## TlGeClF6 in P1
r2SCAN results
volume: 14.7 Å³/atom